Simulation summary

r²SCAN gives tetragonal zirconium monosulfide (P4/nmm) (-3% biaxial strain in the (110) plane) a density of states within about 0.2 eV of the Fermi energy of 0.607 states/eV per atom, a Fermi velocity averaged over the Fermi surface of 5.051 10⁵ m/s, an energy relative to the unstrained structure of 34.70 meV per atom and an average in-plane stress (σxx + σyy)/2 (tensile > 0) of -11.13 GPa. GGA-PBEsol gives tetragonal PtPd₂Au (P4/mmm) a B0 of 216 GPa.